Simulation summary

Y4Ge3 (I-43d), at 1.5 GPa / r²SCAN (remark: doubtful: the average over energy may be far from the value at the Fermi level itself, and can even change the other way) / density of electronic states g(E) within roughly 0.4 eV on either side of the Fermi level: 0.385 states/eV per atom
InGaNAs (Pmm2) / PBEsol / density of electronic states g(E) within roughly 0.4 eV on either side of the Fermi level: 0.168 states/eV per atom
Pb3Si4C5 (P3m1) / r²SCAN / density of electronic states g(E) within roughly 0.4 eV on either side of the Fermi level: 0.254 states/eV per atom
CsMnC3N3 (Fm-3m), -0.75% uniaxial strain along [111] / WC / density of electronic states g(E) within roughly 0.4 eV on either side of the Fermi level: 0.227 states/eV per atom / DOS spin polarization near EF: -92.71 % / largest local magnetic moment (spin contribution): 1.399 μB
TiNi6Ge6 (P6/mmm) / r²SCAN / density of electronic states g(E) within roughly 0.4 eV on either side of the Fermi level: 0.558 states/eV per atom / DOS spin polarization near EF: -3.66 % / largest local magnetic moment (spin contribution): 0.708 μB
Al3B5N5Sb3 (P3m1) / r2SCAN+rVV10 / density of electronic states g(E) within roughly 0.4 eV on either side of the Fermi level: 0.330 states/eV per atom
Ti3TaC3 (Cmcm), -1.6% biaxial strain in the (010) plane / mBEEF / density of electronic states g(E) within roughly 0.4 eV on either side of the Fermi level: 0.331 states/eV per atom
Hf4TaSe5Te5 (P3m1) / vdW-DF / density of electronic states g(E) within roughly 0.4 eV on either side of the Fermi level: 0.309 states/eV per atom
NbSn3S2Se6 (P2/m), -1% uniaxial strain along [001] / r2SCAN+rVV10 / density of electronic states g(E) within roughly 0.4 eV on either side of the Fermi level: 0.225 states/eV per atom / strain energy per atom: 0.874 meV per atom / uniaxial normal stress (compression negative): -1.076 GPa
Pb5Ge4Si7 (Pm), +5.4% shear strain between [010] and [001] / BEEF-vdW / density of electronic states g(E) within roughly 0.4 eV on either side of the Fermi level: 0.229 states/eV per atom
LuCu6O8 (Fm-3m) / HSE06 / density of electronic states g(E) within roughly 0.4 eV on either side of the Fermi level: 0.333 states/eV per atom
La2SbS (Imma) / PBEsol / density of electronic states g(E) within roughly 0.4 eV on either side of the Fermi level: 0.425 states/eV per atom
TiNbMo14 (Cmmm) / SG4 / density of electronic states g(E) within roughly 0.4 eV on either side of the Fermi level: 0.591 states/eV per atom
YScAl4 (Pmma) / PBEsol / density of electronic states g(E) within roughly 0.4 eV on either side of the Fermi level: 0.560 states/eV per atom
LaSi3 (Pm-3m) / LDA / density of electronic states g(E) within roughly 0.4 eV on either side of the Fermi level: 0.524 states/eV per atom / Voigt–Reuss–Hill shear modulus: 56.91 GPa / E_Hill: 140.4 GPa / elastic constant C11: 152.2 GPa / elastic constant C12: 55.09 GPa / elastic constant C13: 58.18 GPa
Ta2NbWSe8 (Pmm2), +4.5% biaxial strain in the (010) plane / rev-vdW-DF2 / density of electronic states g(E) within roughly 0.4 eV on either side of the Fermi level: 0.628 states/eV per atom / strain energy per atom: 49.28 meV per atom / mean in-plane stress (negative in compression): 7.674 GPa
Y3ScGa2Se6 (Cm) / OFR2 / density of electronic states g(E) within roughly 0.4 eV on either side of the Fermi level: 0.482 states/eV per atom
Fe2PdPtTe8 (C2/m) / LDA / density of electronic states g(E) within roughly 0.4 eV on either side of the Fermi level: 0.739 states/eV per atom / DOS spin polarization near EF: -22.09 % / largest local magnetic moment (spin contribution): 0.515 μB
RuO2 (Pa-3) / r²SCAN / density of electronic states g(E) within roughly 0.4 eV on either side of the Fermi level: 0.517 states/eV per atom / Voigt–Reuss–Hill shear modulus: 164.1 GPa / E_Hill: 418.6 GPa / elastic constant C11: 506.3 GPa / elastic constant C12: 213.0 GPa / elastic constant C44: 176.9 GPa [measured: C44 = 144 GPa (cubic Pa-3, Brillouin scattering)]
ZrScZn4 (P63mc) / PBEsol / density of electronic states g(E) within roughly 0.4 eV on either side of the Fermi level: 0.946 states/eV per atom / Voigt–Reuss–Hill shear modulus: 59.20 GPa / E_Hill: 149.5 GPa / elastic constant C11: 186.3 GPa / elastic constant C12: 70.69 GPa / elastic constant C13: 61.22 GPa
C6H8N8S8 (C2/m), at 3 GPa / LDA / density of electronic states g(E) within roughly 0.4 eV on either side of the Fermi level: 0.120 states/eV per atom
ScZr3Cu4 (P4/mmm) / GAM / density of electronic states g(E) within roughly 0.4 eV on either side of the Fermi level: 1.159 states/eV per atom
TaNb6WC4 (P3m1) / r2SCAN+SOC / density of electronic states g(E) within roughly 0.4 eV on either side of the Fermi level: 0.376 states/eV per atom
Mo6Al7 (R-3m), -1% uniaxial strain along [0001] / LDA / density of electronic states g(E) within roughly 0.4 eV on either side of the Fermi level: 0.566 states/eV per atom
Mo4Al2CN (P-31m), on the lattice of Ta4Al2CN / r²SCAN / density of electronic states g(E) within roughly 0.4 eV on either side of the Fermi level: 0.733 states/eV per atom
Ga2Sn4BiAs (Aem2) / HSE06 / density of electronic states g(E) within roughly 0.4 eV on either side of the Fermi level: 0.078 states/eV per atom
D024 TiPt3 (P63/mmc), +2% biaxial strain in the (0001) plane / r²SCAN (remark: doubtful: the average over energy may be far from the value at the Fermi level itself, and can even change the other way) / density of electronic states g(E) within roughly 0.4 eV on either side of the Fermi level: 0.516 states/eV per atom
Fe8Al3 (R-3m), no spin / PBEsol / density of electronic states g(E) within roughly 0.4 eV on either side of the Fermi level: 2.061 states/eV per atom / energy relative to the ferromagnetically initialized state: 310.5 meV per Fe atom
Hf2RuAl3 (P63/mmc), +1.2% uniaxial strain along [11-20] / r²SCAN / density of electronic states g(E) within roughly 0.4 eV on either side of the Fermi level: 0.679 states/eV per atom / strain energy per atom: 1.510 meV per atom / uniaxial normal stress (compression negative): 2.464 GPa
Zr2TaNi4Si4 (Imm2) / PBEsol / density of electronic states g(E) within roughly 0.4 eV on either side of the Fermi level: 0.486 states/eV per atom
MnFe11Co4Pd2Ni2 (I4mm), on the lattice of MnFe11Pt4Pd2Ni2 / PBEsol / density of electronic states g(E) within roughly 0.4 eV on either side of the Fermi level: 1.018 states/eV per atom / DOS spin polarization near EF: -36.34 % / largest local magnetic moment (spin contribution): 2.956 μB
Ni6CuAgGa4 (I4/mmm) / HSEsol / density of electronic states g(E) within roughly 0.4 eV on either side of the Fermi level: 0.317 states/eV per atom